Ti3P (P42/n): theory against experiment

Density. Calculations give 4.72 g/cm³ with r2SCAN meta-GGA. In the lab it is 4.624 g/cm³ (X-ray) and 4.64 g/cm³ (X-ray).